First-principles data

[r2SCAN+rVV10] trigonal ZrP2O6F2 in P-3m1 (remark: without LO-TO splitting): ω_max(Γ) = 1154 cm-1
[r2SCAN+rVV10] BaCd2I6 in P2/c (remark: without LO-TO splitting): ω_max(Γ) = 174 cm-1